Calculated properties

Formula  System  Method  Remark  Result
H-covered Ge(001)-2×1  reaction SiH2Cl2(g) + H* → SiHCl2* + H2(g) (exchange with a surface group; the two bonds swap partners) at a surface Ge atom, 2.56 nm² cell  transition-state theory on rev-vdW-DF2//r2SCAN+rVV10  not checked against measurements; a lower path may exist  log10 of the rate of crossing the barrier in s⁻¹ (from the gas at 1 Torr, per free site, 300 °C) -14.2; log10 of the rate of crossing the barrier in s⁻¹ (from the gas at 1 Torr, per free site, 400 °C) -11.7; log10 of the rate of crossing the barrier in s⁻¹ (from the gas at 1 Torr, per free site, 500 °C) -9.9; log10 of the rate constant of crossing the barrier in s⁻¹ (from the adsorbed state, 300 °C) -5.1; log10 of the rate constant of crossing the barrier in s⁻¹ (from the adsorbed state, 400 °C) -2.5; log10 of the rate constant of crossing the barrier in s⁻¹ (from the adsorbed state, 500 °C) -0.6
H-terminated Si(110)  reaction BCl3(g) + H* → BCl2* + HCl(g) (exchange with a surface group; the two bonds swap partners) at a surface Si atom, 1.25 nm² slab cell  transition-state theory on r2SCAN+rVV10  not checked against measurements  log10 of the rate of crossing the barrier in s⁻¹ (from the gas at 1 Torr, per free site, 400 °C) -10.4; log10 of the rate of crossing the barrier in s⁻¹ (from the gas at 1 Torr, per free site, 600 °C) -7.4; log10 of the rate of crossing the barrier in s⁻¹ (from the gas at 1 Torr, per free site, 800 °C) -5.5; log10 of the rate of crossing the barrier in s⁻¹ (from the gas at 1 Torr, per free site, 1000 °C) -4.2; log10 of the rate constant of crossing the barrier in s⁻¹ (from the adsorbed state, 400 °C) -1.7; log10 of the rate constant of crossing the barrier in s⁻¹ (from the adsorbed state, 600 °C) 1.5
amorphous SiO2 with a surface OH concentration of 4.1 × 10¹⁴ cm⁻²  etch step (*O)3SiF + PF5(g) → (*O)2SiF2 + *OPF4 (PF5 breaking the Si-O back bond), site: Si, initial bonds: F 1.56 Å, O 1.61 Å, O 1.62 Å, O 1.63 Å, bond broken: 1.61 Å, cell area: 1.45 nm²  transition-state theory on RPBE//r2SCAN+rVV10  r2SCAN+rVV10 missed its lab check on barriers; one patch of a glass that a learned potential made; one site of one small amorphous model; the surface is metastable, as it has a lower form  log10 of the rate of crossing the barrier in s⁻¹ (from the gas at 1 Torr, per free site, 25 °C) -28.9; log10 of the rate of crossing the barrier in s⁻¹ (from the gas at 1 Torr, per free site, 250 °C) -16.7; log10 of the rate of crossing the barrier in s⁻¹ (from the gas at 1 Torr, per free site, 600 °C) -10.0
otherwise H-terminated 4H-SiC(0001)  reaction H(g) + F* → HF(g) (abstraction by a radical) at a surface Si atom, H bonded to a neighbouring Si, A = 0.98 nm² per cell  transition-state theory on HSE06-D3(BJ)//r2SCAN+rVV10  r2SCAN+rVV10 missed its lab check on barriers  log10 of the rate of crossing the barrier in s⁻¹ (from the gas at 1 Torr, per free site, 1100 °C) 0.4; log10 of the rate of crossing the barrier in s⁻¹ (from the gas at 1 Torr, per free site, 1350 °C) 1.2; log10 of the rate of crossing the barrier in s⁻¹ (from the gas at 1 Torr, per free site, 1600 °C) 1.9
clean Si0.5Ge0.5(001)-(2×1) with ain-plane = a_Si (ε = −2.0%)  reaction Si2H6(g) → Si2H5* + H* (dissociative adsorption) at the two atoms of one dimer (bare Si and bare Si), 2.36 nm² slab cell  transition-state theory on rev-vdW-DF2//r2SCAN+rVV10  r2SCAN+rVV10 missed its lab check on barriers; one random arrangement of the alloy  log10 of the rate of crossing the barrier in s⁻¹ (from the gas at 1 Torr, per free site, 400 °C) 2.7; log10 of the rate of crossing the barrier in s⁻¹ (from the gas at 1 Torr, per free site, 600 °C) 2.4; log10 of the rate of crossing the barrier in s⁻¹ (from the gas at 1 Torr, per free site, 800 °C) 2.2; log10 of the rate of crossing the barrier in s⁻¹ (from the gas at 1 Torr, per free site, 1000 °C) 2.1; log10 of the rate constant of crossing the barrier in s⁻¹ (from the adsorbed state, 400 °C) 10.2; log10 of the rate constant of crossing the barrier in s⁻¹ (from the adsorbed state, 600 °C) 10.5
clean InP(110) surface  reaction Ga(CH3)3(g) → Ga(CH3)2* + CH3* (dissociative adsorption; Ga(CH3)2 goes to the P atom and CH3 to the In atom) at two bonded surface atoms (bare In and bare P), periodic cell with a 1.47 nm² cross section  transition-state theory on rev-vdW-DF2//r2SCAN+rVV10  r2SCAN+rVV10 missed its lab check on barriers  log10 of the rate of crossing the barrier in s⁻¹ (from the gas at 1 Torr, per free site, 400 °C) 4.3; log10 of the rate of crossing the barrier in s⁻¹ (from the gas at 1 Torr, per free site, 550 °C) 3.6; log10 of the rate of crossing the barrier in s⁻¹ (from the gas at 1 Torr, per free site, 700 °C) 3.1; log10 of the rate constant of crossing the barrier in s⁻¹ (from the adsorbed state, 400 °C) 9.4; log10 of the rate constant of crossing the barrier in s⁻¹ (from the adsorbed state, 550 °C) 9.9; log10 of the rate constant of crossing the barrier in s⁻¹ (from the adsorbed state, 700 °C) 10.3
β-Si3N4(0001) with a mixed termination of 6.0 NH and 6.0 F per nm²  etch step (*N)2(*NH)SiF + H2O(g) → (*N)2SiF(OH)···*NH2 (H2O adding across the Si-N back bond (to *NH)), periodic slab with a lateral area of 1.50 nm²  transition-state theory on HSE06-D3(BJ)//r2SCAN+rVV10 with a ωB97M-V cluster correction  r2SCAN+rVV10 missed its lab check on barriers  log10 of the rate of crossing the barrier in s⁻¹ (from the gas at 1 Torr, per free site, 25 °C) -21.6; log10 of the rate of crossing the barrier in s⁻¹ (from the gas at 1 Torr, per free site, 250 °C) -11.6; log10 of the rate of crossing the barrier in s⁻¹ (from the gas at 1 Torr, per free site, 600 °C) -6.2; log10 of the rate constant of crossing the barrier in s⁻¹ (from the adsorbed state, 25 °C) -17.6; log10 of the rate constant of crossing the barrier in s⁻¹ (from the adsorbed state, 250 °C) -5.4; log10 of the rate constant of crossing the barrier in s⁻¹ (from the adsorbed state, 600 °C) 1.0